Cd₂S₂Se₃TeZn₄ [No. 8], -2% [001] uniaxial strain by DFT-r2SCAN => effective mass of electrons 0.13 m_0
C₁₂H₁₆CdN₂S₈ [No. 12], -1.6% (010) biaxial strain by rVV10 => effective mass of electrons 1.39 m_0
C₂H₅N₁₁O₂ [No. 2], 3 GPa by rVV10 (remark: doubtful) => effective mass of electrons 7.58 m_0
Cs2SnBrCl3I2 [Aem2] by DFT-r2SCAN => effective mass of electrons 0.44 m_0
alpha-KrF2 [I4/mmm], at 4 GPa by r2SCAN+D3(BJ) => effective mass of electrons 0.93 m_0
C8H6Se2 [P21/c], at 2 GPa by HSE06+D3 (remark: doubtful: two programs disagree under rVV10) => effective mass of electrons 1.71 m_0
Ag₃S₄TlZr [No. 215], at the lattice parameters of Ag₃TlTiS₄ by WC (remark: doubtful) => effective mass of electrons 0.60 m_0
BaCrLi₂O₄ [No. 121] by AM05+U => effective mass of electrons 1.72 m_0
LaYO3 [Imma] by mBJ (remark: doubtful) => effective mass of electrons 3.42 m_0
Cu₂InLiSe₄Ti [No. 111] by DFT-PBEsol => effective mass of electrons 0.70 m_0
Al7Sb5As2 [R3m], +1% biaxial strain in the (0001) plane by DFT-r2SCAN => effective mass of electrons 0.21 m_0
C₄H₁₀ [No. 14], 2 GPa by DFT-PBEsol => effective mass of electrons 1.82 m_0